Computed values

Hf<sub>2</sub>S<sub>2</sub>Se (space group #71) was studied in r²SCAN, where its main component V<sub>zz</sub> of the EFG tensor at Hf equals -5.51 ×10²¹ V/m², its asymmetry parameter of the electric field gradient at Hf equals 0.27, its Hf NQCC (absolute value) equals 449 MHz, its highest Hf NQR frequency equals 95.5 MHz, its main component V<sub>zz</sub> of the EFG tensor at Se equals -13.4 ×10²¹ V/m² and its asymmetry parameter of the electric field gradient at Se equals 0.19.
Mn6Si5 (space group Ibam) was studied in r²SCAN, where its plasma frequency ω<sub>p</sub> equals 2.49 eV, its rms Fermi velocity ⟨v_F²⟩^(1/2) equals 3.12 ×10⁵ m/s, its ρλ equals 27.8 ×10⁻¹⁶ Ω m², its lowest free-carrier plasma energy equals 2.35 eV, its maximum plasma frequency equals 2.71 eV and its ρ × λ (best axis) equals 22.9 ×10⁻¹⁶ Ω m².